Calculated properties

r²SCAN+rVV10 gives Cs2NaNdBr6 (Fm-3m, no. 225) an enthalpy of formation of -2.08 eV atom⁻¹.

r²SCAN+U gives Li2CdFeF6 (P1, no. 1) a Fe local moment of 3.44 μ_B.

r²SCAN+rVV10 predicts that CrSnS3 (R-3, no. 148) has a shear modulus G of 18.5 GPa, a tensile modulus of 46.0 GPa, a Poisson coefficient of 0.24, a ρ_calc of 4.23 g/cc, a bulk modulus (K) of 10.8 GPa and a universal anisotropy index A^U of 10.

r²SCAN predicts that Ba5Ca (Cmmm, no. 65) has a Drude plasma frequency of 1.84 eV, an RMS Fermi velocity of 3.00 ×10⁵ m/s, a product of resistivity and mean free path of 45.6 ×10⁻¹⁶ Ω m², a smallest principal plasma frequency of 1.36 eV, a ħω_p (max) of 2.07 eV and a ρλ product along the best axis of 36.9 ×10⁻¹⁶ Ω m².

r²SCAN gives Ba2RhPt (Amm2, no. 38) a ⟨q_Bader⟩(Ba) of 1.16 e, a ⟨q_Bader⟩(Rh) of -1.01 e and a ⟨q_Bader⟩(Pt) of -1.31 e.

r²SCAN gives La7RuPt4 (Cm, no. 8) a lanthanum 5d density of states at the Fermi energy per eV per lanthanum atom of 0.78, a lanthanum 4f density of states at the Fermi energy per eV per lanthanum atom of 0.082, a ruthenium 4d density of states at the Fermi energy per eV per ruthenium atom of 0.17 and a platinum 5d density of states at the Fermi energy per eV per platinum atom of 0.073.

r²SCAN gives Ni4CuN (C2/c, no. 15) a reflectance at a wavelength of 450 nm of 50 %, a reflectance at a wavelength of 550 nm of 55 %, a reflectance at a wavelength of 633 nm of 58 % and a reflectance at a wavelength of 650 nm of 59 %.

r²SCAN+U gives Zn2Ni3O8 (P6_3mc, no. 186) an average volume per atom of 9.7 Å³/atom.

r²SCAN predicts that Sc5Mg2Pt2Ag (P4/mbm, no. 127) has a Drude plasma frequency of 2.69 eV, an RMS Fermi velocity of 3.19 ×10⁵ m/s, a product of resistivity and mean free path of 24.1 ×10⁻¹⁶ Ω m², a smallest principal plasma frequency of 1.93 eV, a ħω_p (max) of 3.77 eV and a ρλ product along the best axis of 14.9 ×10⁻¹⁶ Ω m².

r²SCAN predicts that Ca5YPt6 (Cmmm, no. 65) has a lightness in the CIE L*a*b* color space of 87, an a* value of 1, a CIELAB yellow-blue coordinate b* of 11 and a chroma in the CIE L*a*b* colour space of 11.

r²SCAN gives TiTa8 (I4/mmm, no. 139) (remark: metallic, and in good metals electrons carry most of the heat) a bulk modulus divided by modulus of rigidity of 3.58, a longitudinal sound velocity of 4.07 km s⁻¹, a transverse elastic wave velocity vt of 1.84 km s⁻¹, an average sound speed v_avg of 2.07 km s⁻¹, a characteristic Debye temperature Θ of 236 K and a minimum lattice thermal conductivity of 0.63 W/m-K.

r²SCAN predicts that ZrBi (Cmcm) has an enthalpy of formation of -0.48 eV atom⁻¹.

r²SCAN+U shifted to the HSE06 gap predicts that Tl4SrMn3F12 (Im-3m) has a refractive index extrapolated to infinite wavelength of 1.73, an ε∞ of 2.99, a n(589 nm) of 1.76, an Abbe number of 36, a direct absorption onset at α = 1 μm⁻¹ of 4.45 eV and a computed onset–gap separation (E_onset − E_gap) of 0.84 eV.

r²SCAN gives Sc3Ir2Zn (P4/mmm, no. 123) a Drude plasma frequency of 3.71 eV, an RMS Fermi velocity of 5.79 ×10⁵ m/s, a product of resistivity and mean free path of 21.8 ×10⁻¹⁶ Ω m², a smallest principal plasma frequency of 3.38 eV, a ħω_p (max) of 4.29 eV and a ρλ product along the best axis of 17.2 ×10⁻¹⁶ Ω m².

r²SCAN gives Zr6Ge2B (P-62m, no. 189) a lightness in the CIE L*a*b* color space of 78, an a* value of 1, a CIELAB yellow-blue coordinate b* of 17 and a chroma in the CIE L*a*b* colour space of 17.

r²SCAN gives Pb8Cd(BO3)6 (R-3, no. 148) a first-neighbor distance r(B–O) of 1.38 angstrom, a first-neighbor distance r(Pb–O) of 2.27 angstrom and a first-neighbor distance r(Cd–O) of 2.29 angstrom.